B2GP-PLYP-D3(BJ)//ωB97X-D3(BJ) gives the gas-phase ion-pair formation e⁻ + SiMe2(NHMe) → SiMe2⁻ + NHMe⁺ (rearranged) + e⁻ (remark: not checked against measurements) a thermochemical threshold at 0 K of 8.75 eV.
ωB97M-V//ωB97X-D3(BJ) predicts that the dissociation of an isolated FeOCl2 molecule into FeCl2 and O⁻ upon capture of a free electron (remark: not checked against measurements; unsure, as CCSD(T) disagrees) has a thermochemical threshold at 0 K of 0.34 eV.
ωB97M-V//ωB97X-D3(BJ) predicts that the gas-phase ion-pair formation e⁻ + InMe2(tBu) → InMe2⁻ + tBu⁺ + e⁻ (remark: not checked against measurements) has a thermochemical threshold at 0 K of 7.59 eV.
PBE0-D3(BJ)//ωB97X-D3(BJ) predicts that the gas-phase ion-pair formation e⁻ + Hf(MeCp)Me → Hf(MeCp)⁺ + CH3⁻ + e⁻ (remark: not checked against measurements; a ground state's spin is unsure) has a thermochemical threshold at 0 K of 8.92 eV.
r2SCAN-D4//ωB97X-D3(BJ) gives the electron-induced loss of a singly charged fluorine cation from gas-phase NiF2 leaving neutral NiF and 2 free electrons (remark: not checked against measurements; an electronic state is unsure) a thermochemical threshold at 0 K of 22.89 eV.
PBE0-D3(BJ)//ωB97X-D3(BJ) gives the gas-phase dissociative electron attachment e⁻ + TaCl4(OtBu) → TaCl3(OtBu)⁻ + Cl (remark: not checked against measurements) a thermochemical threshold at 0 K of 2.59 eV.
B2GP-PLYP-D3(BJ)//ωB97X-D3(BJ) gives the gas-phase dissociative electron attachment e⁻ + ScCp3 → ScCp2 + Cp⁻ (remark: not checked against measurements) a thermochemical threshold at 0 K of 1.45 eV.
r2SCAN-D4//ωB97X-D3(BJ) predicts that the reaction CF3I(g) + e⁻ → CF3⁺(g) + I(g) + 2e⁻ has a thermochemical threshold at 0 K of 11.30 eV.
B2GP-PLYP-D3(BJ)//ωB97X-D3(BJ) gives loss of neutral OAc on electron ionization of gas-phase Ni(OAc) to leave Ni⁺ and 2 free electrons (remark: not checked against measurements) a thermochemical threshold at 0 K of 11.62 eV.
ωB97M-V//ωB97X-D3(BJ) predicts that the gas-phase dissociative ionization e⁻ + Ni(CO)3(py) → Ni(CO)3 + pyridine⁺ + 2 e⁻ (py: pyridine) (remark: not checked against measurements; the double hybrid and the other functionals disagree) has a thermochemical threshold at 0 K of 9.77 eV.
CCSD(T)//ωB97X-D3(BJ) predicts that the gas-phase dissociative electron attachment e⁻ + GaH2Cl → GaH2 + Cl⁻ (remark: not checked against measurements) has a thermochemical threshold at 0 K of 1.04 eV.
B2GP-PLYP-D3(BJ)//ωB97X-D3(BJ) predicts that the O-loss channel forming WH2⁻ in DEA to gaseous W(O)H2 (remark: not checked against measurements) has a thermochemical threshold at 0 K of 7.19 eV.
r2SCAN-D4//ωB97X-D3(BJ) gives the gas-phase dissociative electron attachment e⁻ + HNMe2 → NMe2 + H⁻ (parent molecule: dimethylamine) (remark: not checked against measurements) a thermochemical threshold at 0 K of 3.01 eV.
PBE0-D3(BJ)//ωB97X-D3(BJ) predicts that the EI fragmentation B(NH2)3 + e⁻ → [NH2]⁺ + B(NH2)2 + 2e⁻ (gas phase) (remark: not checked against measurements) has a thermochemical threshold at 0 K of 16.28 eV.
CCSD(T)//ωB97X-D3(BJ) gives the gas-phase dissociative ionization e⁻ + HfF(NMe2) → Hf(NMe2) + F⁺ + 2 e⁻ (remark: not checked against measurements) a thermochemical threshold at 0 K of 24.23 eV.
ωB97M-V//ωB97X-D3(BJ) gives the dissociation of an isolated TeOBr2 molecule into TeOBr and Br⁻ upon capture of a free electron (remark: not checked against measurements) a thermochemical threshold at 0 K of -1.29 eV.
PBE0-D3(BJ)//ωB97X-D3(BJ) gives the gas-phase dissociative electron attachment e⁻ + CoMe(CO) → Co(CO) + CH3⁻ (remark: not checked against measurements) a thermochemical threshold at 0 K of 2.87 eV.
PBE0-D3(BJ)//ωB97X-D3(BJ) gives the gas-phase ion-pair formation e⁻ + MoCl5(NHMe2) → MoCl4(NHMe2)⁺ + Cl⁻ + e⁻ (remark: not checked against measurements) a thermochemical threshold at 0 K of 6.39 eV.
B2GP-PLYP-D3(BJ)//ωB97X-D3(BJ) predicts that the gas-phase dissociative electron attachment e⁻ + RuCp(SiH3)(CO) → RuCp(SiH3)⁻ + CO (remark: not checked against measurements; a ground state's spin is unsure; spin-contaminated) has a thermochemical threshold at 0 K of 2.20 eV.
r2SCAN-D4//ωB97X-D3(BJ) predicts that dissociative electron capture by gaseous InH(NH3) to form atomic hydrogen and In(NH3)⁻ (a loose cluster of fragments) (remark: not checked against measurements) has a thermochemical threshold at 0 K of 2.21 eV.
ωB97M-V//ωB97X-D3(BJ) gives the gas-phase dissociative electron attachment e⁻ + SiEtF3 → SiEtF2 + F⁻ (remark: not checked against measurements) a thermochemical threshold at 0 K of 3.72 eV.
B2GP-PLYP-D3(BJ)//ωB97X-D3(BJ) predicts that the fragmentation of gaseous CF3SO3H into CF3SO2 and OH⁻ upon electron capture (parent molecule: trifluoromethanesulfonic acid) (remark: not checked against measurements) has a thermochemical threshold at 0 K of 1.90 eV.
CCSD(T)//ωB97X-D3(BJ) predicts that the dissociation of an isolated F3NO molecule into NF3 and O⁻ upon capture of a free electron (remark: not checked against measurements) has a thermochemical threshold at 0 K of 1.41 eV.
CCSD(T)//ωB97X-D3(BJ) gives the gas-phase dissociative ionization e⁻ + AlH(nBu) → Al(nBu)⁺ + H + 2 e⁻ (remark: not checked against measurements) a thermochemical threshold at 0 K of 9.29 eV.
PBE0-D3(BJ)//ωB97X-D3(BJ) predicts that electron-impact cracking of Fe(CO)2(NO)2 gas to Fe(CO)(NO)2⁺ + CO + 2e⁻ (remark: not checked against measurements) has a thermochemical threshold at 0 K of 8.89 eV.
PBE0-D3(BJ)//ωB97X-D3(BJ) gives the reaction PtOBr2(g) + e⁻ → PtBr2⁺(g) + O(g) + 2e⁻ (remark: not checked against measurements; a ground state's spin is unsure) a thermochemical threshold at 0 K of 12.58 eV.
PBE0-D3(BJ)//ωB97X-D3(BJ) gives the dissociation of an isolated GaHBr molecule into GaH and Br⁻ upon capture of a free electron (remark: not checked against measurements) a thermochemical threshold at 0 K of -0.78 eV.
B2GP-PLYP-D3(BJ)//ωB97X-D3(BJ) gives the dissociation of an isolated C2H5I molecule into CH3CHI and H⁻ upon capture of a free electron (parent molecule: iodoethane) (remark: not checked against measurements) a thermochemical threshold at 0 K of 3.59 eV.
ωB97M-V//ωB97X-D3(BJ) gives the gas-phase ion-pair formation e⁻ + c-C4H7F → C4H7⁺ (SMILES [CH]1CCC1) + F⁻ + e⁻ (parent molecule: fluorocyclobutane) (remark: not checked against measurements) a thermochemical threshold at 0 K of 8.51 eV.
r2SCAN-D4//ωB97X-D3(BJ) predicts that the O⁻ + MnCl2⁺ ion-pair channel of gas-phase MnOCl2 under electron impact (remark: not checked against measurements) has a thermochemical threshold at 0 K of 12.04 eV.
PBE0-D3(BJ)//ωB97X-D3(BJ) gives electron-impact cracking of SnH(OH)3 gas to SnH(OH)2⁺ + OH + 2e⁻ (remark: not checked against measurements) a thermochemical threshold at 0 K of 11.42 eV.
r2SCAN-D4//ωB97X-D3(BJ) gives the gas-phase EI fragmentation Al(OSiH3) + e⁻ → [SiH3O]⁺ (rearrangement ion) + Al + 2e⁻ (remark: not checked against measurements) a thermochemical threshold at 0 K of 12.08 eV.